Calculated properties

Q: What does HSE06 (partly with r2SCAN force constants) + T-matrix give for Co on Si's site in 3C-SiC (space group F-43m) (charge +1) (remark: not checked against measurements; the defect's scattering is probably a little low; a weak resonance can come from the cell's size; from a small supercell, whose images affect the defect strongly)?
A: The resonant phonon-scattering frequency is 6.6 THz.